DFT results

| Compound | Symmetry | System | Theory | Remark | Result |
|---|---|---|---|---|---|
| amorphous oxide with a metal composition of In:Ga:Zn = 4:2:3 | - | O vacancy (charge +1; the missing O was bonded to 3 In; nearest metals In at 2.1 Å, In at 2.1 Å, In at 2.5 Å, Zn at 2.9 Å and In at 3.3 Å) | HSE06 hybrid DFT | not checked against measurements; a learned potential made the glass; it may ionize in a larger cell | energy relative to the mean of the two neighbouring charge states (positive if this form is never stable) 0.94 eV |
| single gas-phase pair of neutral As and Zr atoms | - | lowest electronic state found, classical scattering by the repulsive part of the potential, by centre-of-mass energy | scalar-relativistic Hartree-Fock | not checked against measurements | momentum-transfer cross section (at 100 eV) 4.62 Å²; momentum-transfer cross section (at 300 eV) 2.81 Å²; momentum-transfer cross section (at 1000 eV) 1.48 Å²; momentum-transfer cross section (at 3000 eV) 0.791 Å² |
| monoclinic HfO2 | P21/c | Al on Hf's site next to interstitial H, net spin 1 μB at charge +1 and 0 μB at charge 0 | r2SCAN meta-GGA | the same atoms are lower as another defect; one charge would lose its carrier to a band; the host also self-traps holes; such energies were too low in their lab check | vertical photoionization energy (hole release from charge +1) 0.87 eV |
| the reaction RhH(CO)2* → RhH(CO)* + CO* on Rh(111) | - | - | harmonic transition-state theory on rev-vdW-DF2 | this method missed its lab check on barriers | log10 of the forward rate constant in s⁻¹ (200 °C) 10.3; log10 of the forward rate constant in s⁻¹ (300 °C) 10.8; log10 of the forward rate constant in s⁻¹ (400 °C) 11.2; log10 of the backward rate constant in s⁻¹ (300 °C, per site at unit coverages) 10.8 |
| amorphous In-Ga-Zn oxide (In:Ga:Zn = 2:1:3) | - | O atom (bonded to 1 Ga and 3 Zn; 3.75 Å from the defect) at interstitial H (charge -1; as H on metal; nearest metals Ga at 1.6 Å, Ga at 2.0 Å, Zn at 2.6 Å, Zn at 3.1 Å and In at 3.3 Å) | r2SCAN meta-GGA | such values missed their lab check; a learned potential made the glass; usually not the lowest form at this charge | quadrupole coupling C_Q of ¹⁷O -2.45 MHz; field-gradient asymmetry η 0.76 |
| ordered Hf0.5Zr0.5O2 | Pc, no. 7 | defect pair of a missing O atom and a missing Zr atom (VO–VZr), polar orthorhombic phase, Hf and Zr in alternate (001) planes, charge -3, spin 1/2, on the O site with 1 Hf and 2 Zr at a mean 2.11 Å, about C1 symmetry | DD-PBE0 on HSE06 geometries | - | net spin on all the Hf atoms 0.33 electrons; net spin on all the O atoms 0.36 electrons; net spin on all the Zr atoms 0.31 electrons |
| amorphous oxide with a metal composition of In:Ga:Zn = 1:3:2 | - | Ga atom (bonded to 4 O at 1.82 to 1.90 Å), defect-free, quenched sample 7 | HSE06 on r2SCAN geometries | such values missed their lab check; a learned potential made the glass | quadrupole coupling C_Q of ⁷¹Ga 17.7 MHz |
| N2 adsorbed on the W(110)(2×1)-O surface with O in threefold hollows at 1/2 ML | - | coverage 0.88 per nm², intact | rev-vdW-DF2 | - | shortest bond from adsorbate N to surface W 2.12 Å |
| a 6-atom W cluster on monolayer 1T-PtSe2 | - | lowest form found, unreacted with the surface | r2SCAN+rVV10 | this method missed its lab check; a larger cell may hold a lower, longer shape; rests on an intact structure that is metastable against reacting with the surface | energy per atom relative to the bulk metal 3.10 eV; binding energy per atom against free atoms (positive if bound) 5.25 eV; energy to split into adsorbed clusters of 4 and 2 atoms 6.04 eV; energy to split into adsorbed clusters of 3 and 3 atoms 5.85 eV |
| metal-insulator-metal stack (monoclinic HfO2(001), TaC(001) electrodes) | - | model's 16 C atoms bonded to five Ta in the electrode in a stack | PBEsol on r2SCAN geometries | atoms' shifts narrowly missed their lab check; one small model of the interface | mean initial-state C 1s binding-energy shift (relative to the mean line inside the electrode) -0.23 eV; lowest initial-state C 1s binding-energy shift (relative to the mean line inside the electrode) -0.51 eV; highest initial-state C 1s binding-energy shift (relative to the mean line inside the electrode) 0.05 eV |
| surface reaction CH3I* → CH3* + I* on the Ni-terminated δ-Ni2Si(100) surface (axes b < a < c) | - | - | harmonic transition-state theory on r2SCAN+rVV10//rev-vdW-DF2 | the same calculation in rev-vdW-DF2 missed its lab check on barriers | log10 of the forward rate constant in s⁻¹ (200 °C) 7.4; log10 of the forward rate constant in s⁻¹ (300 °C) 8.3; log10 of the forward rate constant in s⁻¹ (400 °C) 9.0; log10 of the backward rate constant in s⁻¹ (300 °C, per site at unit coverages) -3.2; log10 of the reaction probability per collision from the gas (300 °C) 0.0 |
| sphalerite-structure GaN:Gd (33.3 at.% of cations) | - | stress-free, one quasi-random Ga32Gd16N48 cell | DFT (PBEsol) | not checked against measurements | energy relative to the wurtzite phase 60.4 meV per formula unit |
| TiN(001)–amorphous Ta2O5–TiN(001) junction | - | O atom (bonded to 2 Ta at 1.80 to 2.13 Å with an angle of 145°; 3.7 Å into the amorphous Ta2O5 from the electrode's outer plane) in a stack | LAK ΔSCF on r2SCAN geometries | atoms' shifts narrowly missed their lab check; one small model of the interface; the shift's zero is unsure by a few tenths of an eV | core-level O 1s binding-energy shift (relative to the mean line 3 to 5.5 Å from the metal in the amorphous Ta2O5) -0.36 eV |
| self-trapped holes (a peroxide at charge +2) in amorphous In-Ga oxide (In:Ga = 1:1) | - | on atoms within a few Å of an O site at the top of the valence band, originally bonded to Ga at 1.88 Å, In at 2.06 Å, In at 2.08 Å, Fermi level at the conduction band minimum, against the perfect film | HSE06 (relaxed in HSE06) | a learned potential made the glass; not checked against measurements, and a related check on crystals missed; one site in one model | formation energy (charge +2) 3.43 eV; formation energy (charge +1) 1.77 eV |
| dissociation of adsorbed TiNCl3 into adsorbed TiCl3 and adsorbed N on the N/Ti-terminated (100) surface of TiN | - | - | rev-vdW-DF2 | - | Ti-N distance in the transition state (breaking bond) 2.63 Å; magnitude of the transition state's imaginary frequency (rigid slab) 34 cm-1; net Bader charge on the adsorbate in the transition state -1.15 e; zero-point correction to the forward barrier -0.03 eV |
| amorphous oxide with a metal composition of In:Ga:Zn = 2:2:1 | - | O atom (bonded to 1 In and 2 Ga at 1.81 to 2.09 Å), defect-free, quenched sample 1 | r2SCAN meta-GGA | such values missed their lab check; a learned potential made the glass | quadrupole coupling C_Q of ¹⁷O 3.31 MHz; field-gradient asymmetry η 0.66 |
| amorphous Si3N4 film surface with NH2 and NH site densities of 4.3 and 4.3 nm⁻², respectively | - | reaction [C2H3O2]* + Mo(NtBu)2(NMe2)2 → NMe2* + [C2H3O2]Mo(NtBu)2(NMe2) (Mo(NtBu)2(NMe2)2 = bis(tert-butylimido)bis(dimethylamido)molybdenum) at a full inhibitor layer of acetic acid (bound by AcOH + NH2* → C2H3O2* + NH3; 4.3 per nm²), 1.16 nm² cell | rev-vdW-DF2//r2SCAN+rVV10 | not checked against measurements; its edge-sharing tetrahedra may be unusually reactive; one patch of a glass that a learned potential made; other bonds change too; the slab has a lower form | reaction energy (from the separated reactants to the adsorbed products) 0.50 eV; reaction energy (from the separated reactants to the separated products) 1.25 eV |
| amorphous SiO2 with 4.1 OH per nm² | - | reaction O-H* + HfCl4 → O-HfCl3* + HCl at a full inhibitor layer of dichlorodimethylsilane (bound by SiMe2Cl2 + H* → SiC2H6Cl* + HCl; 2.8 per nm²), less one molecule per cell,, 1.45 nm² cell, gas at 10 Pa | transition-state theory on rev-vdW-DF2//r2SCAN+rVV10 | not checked against measurements; one patch of a glass that a learned potential made; the slab has a lower form; with estimated vibrations | Arrhenius activation energy of the reaction from the adsorbed state (250 °C) 0.64 eV; log10 of the rate constant of the reaction from the adsorbed state in s⁻¹ (250 °C) 6.9; log10 of the reverse rate constant in s⁻¹ (250 °C) 11.9; log10 of the reaction probability per collision (250 °C) -4.3 |
| fcc Ir | Fm-3m | Al on Ir's site | DFT (PBEsol) | this method missed its lab check | change in formation energy at a hydrostatic volume change of -1.5% -23 meV; change in formation energy at a hydrostatic volume change of +1.5% 15 meV; change in formation energy at -2% biaxial strain in the (111) plane -81 meV; change in formation energy at +2% biaxial strain in the (111) plane -2 meV; change in formation energy at -1% strain under uniaxial stress along [100] -10 meV; change in formation energy at +1% strain under uniaxial stress along [100] 1 meV |
| aniline adsorbed on Ge(100)-(2×1), with one Cl on each dimer atom | - | coverage 0.78 per nm², intact | r2SCAN+rVV10 | - | deformation energy of the surface 1.23 eV; deformation energy of the adsorbate 0.08 eV; interaction energy of the deformed adsorbate and surface -1.73 eV; nonlocal dispersion term of the adsorption energy -0.45 eV |
| the aqueous equilibrium [Co(NH3)3(H2O)3]³⁺ + NH3 ⇌ [Co(NH3)4(H2O)2]³⁺ + H2O | - | - | r2SCAN-D4/SMD//B3LYP-D4 with 12 explicit outer waters | the same calculation in ωB97M-V/SMD missed its lab check; the method's mean absolute error on like measurements is 1.9 log units; a species may have a lower form | log10 of the binding constant at 25 °C 6.8 |
| amorphous Ta2O5 with 4.7 OH per nm² | - | reaction O-H* + Ru(tmm)(CO)3 → O-Ru(CO)3(tmm·H)* (Ru(tmm)(CO)3 = tricarbonyl(trimethylenemethane)ruthenium) at a full inhibitor layer of (dimethylamino)trimethylsilane (bound by SiMe3(NMe2) + H* → SiC3H9* + C2H7N; 3.9 per nm²), 1.27 nm² cell | ωB97M-V//r2SCAN+rVV10 | not checked against measurements; a structure isn't fully relaxed; from a constrained structure, not a true saddle; one patch of a glass that a learned potential made; the slab has a lower form | transition-state energy (relative to the separated reactants) 5.50 eV; activation barrier (from the adsorbed state) 6.12 eV; shift of the transition-state energy by the inhibitor (inhibited less uninhibited surface, each at its best site) 5.26 eV |
| Al2La | Fd-3m, no. 227 | Al self-interstitial (Al(i)) | r2SCAN meta-GGA | this method missed its lab check on diffusion in compounds | migration barrier 0.14 eV; activation energy of diffusion, formation plus migration (stoichiometric crystal at 300 °C) 3.00 eV |
| dissociative ionization of gaseous NbCl3 into NbCl2 + Cl⁺ + 2 e⁻ by electron impact | - | - | CCSD(T)//ωB97X-D3(BJ) | not checked against measurements | thermochemical threshold energy at 0 K 17.15 eV |
| single gas-phase pair of neutral Rb and Au atoms | - | lowest electronic state found, relative to the separate atoms | scalar-relativistic PBE0 | not checked against measurements | interaction energy (0.8 Å apart) 646.2 eV; interaction energy (0.9 Å apart) 395.9 eV; interaction energy (1 Å apart) 245.7 eV; interaction energy (1.1 Å apart) 155.2 eV; interaction energy (1.2 Å apart) 99.66 eV; interaction energy (1.3 Å apart) 64.64 eV |
| gaseous SbO2F | - | name: fluorodioxoantimony | binary-encounter-Bethe (BEB) theory on Hartree-Fock orbitals with an ωB97M-V threshold | not checked against measurements | total electron-impact ionization cross section at 12 eV 0.00230 Å²; total electron-impact ionization cross section at 15 eV 0.271 Å²; total electron-impact ionization cross section at 20 eV 1.44 Å²; total electron-impact ionization cross section at 30 eV 3.60 Å²; total electron-impact ionization cross section at 50 eV 5.74 Å²; total electron-impact ionization cross section at 70 eV 6.53 Å² |
| gas-phase dissociative ionization e⁻ + ZrCp(OH)2 → ZrCp(OH) + OH⁺ + 2 e⁻ | - | - | r2SCAN-D4//ωB97X-D3(BJ) | not checked against measurements | thermochemical threshold energy at 0 K 18.32 eV |
| the aqueous conversion of [Zn(C6H4O2)(H2O)4] (octahedral, singlet, ligand bound by 2 phenolic O) to [Zn(C6H5O2)(OH)(H2O)2] (trigonal bipyramidal, singlet, ligand bound by 1 phenolic O and 1 phenolic OH, protonated at coordinated phenolic O) | - | balanced by liquid water; ligand, in any protonation state: catecholate | LC-ωPBE-D3(BJ)/SMD//B3LYP-D4 with no outer waters | not checked against measurements | standard Gibbs energy change at 25 °C -3.4 kJ/mol |
| amorphous SiBCN (hydrogen content 8 at.%, cell composition Si28B24N54C8H10) | - | reaction B-N + H2 → B-H + H-N of one molecule with one B-N bond, at one 1.55 Å bond picked for a low transition state, with the attacked B bonded to 3 N, and the leaving N to 2 B and 1 Si at angles of 105° and 118° to the bond | rev-vdW-DF2 on r2SCAN+rVV10 geometries | not checked against measurements; the glass is a bond-switching model; this glass's gap and easiest reactions may be those of defects | energy of the molecule beside the bond before it reacts (relative to the free gas and the empty glass) -0.19 eV |
| the reaction CCN* → C2* + N* on Si-terminated Mo3Si(110) | - | - | RPBE//rev-vdW-DF2 | not checked against measurements | reaction energy (each species adsorbed separately) 0.16 eV |
| polar Pca2₁ phase of Hf0.5Zr0.5O2 with 6.25 cat.% Sc and F on 3.12% of anion sites | - | stress-free, one quasi-random Hf15Zr15Sc2O62F2 cell, uniform polarization reversal with the polar and spacer layers swapping roles | r2SCAN meta-GGA | not checked against measurements | energy of the reversed state relative to the start, with the dopants left in place 33.8 meV per formula unit; spontaneous polarization (half the charge switched along c) 49.8 μC/cm² |
| Mg/Si co-substituted wurtzite GaN with cation-site fractions of 4.17% Mg and 4.17% Si | - | stress-free, one quasi-random Ga44Mg2Si2N48 cell | r2SCAN+rVV10 | - | effective coordination number of N 3.9; mean bond length of N 1.934 Å |